Simulation summary

Compound  Space group  Functional  Result
AgFeV2O7  P-1  r²SCAN+U  lowest optical vibration at Γ 47 cm⁻¹
K$_2$ZnTe$_2$  Ibam  r²SCAN+rVV10  lowest optical vibration at Γ 50 cm⁻¹; highest vibration at Γ, with the longitudinal shift 190 cm⁻¹; polar coupling factor 1/ε∞ − 1/ε0 0.0941
CrZrSbO$_6$  P4$_2$nm  r²SCAN+U  lowest optical vibration at Γ 91 cm⁻¹
triclinic cobalt metavanadate  -  r²SCAN+U  lowest optical vibration at Γ 103 cm⁻¹